Task: estimate the DFT (r2SCAN) result for P on O's site in alpha-Ga2O3 [R-3c].
Answer: phosphorus displacement from the lattice site in the +5 charge state 1.81 Å

Q: What does hybrid DFT (HSE06) give for interstitial O near the interface of Al2O3 on 4H-SiC(0001) (5.2 Å into the amorphous Al2O3 from interface 2, the C face, (000-1), of 4H-SiC against Al2O3, bonded to 2 Al at charge 0, bonded to 3 Al at charge -2, Fermi level at the VBM of 4H-SiC, against O2 molecules) (remark: one site in one model; not checked against measurements)?
A: The formation energy of the defect with charge q = -1 is 1.45 eV.